Formula & Symmetry & Functional & High-frequency dielectric constant \\
\hline
tetragonal STl & I4/mcm, No. 140 & r²SCAN & 8.53 \\
rhombohedral KS$_2$Sc & R$\bar{3}$m, No. 166 & r²SCAN & 5.14 \\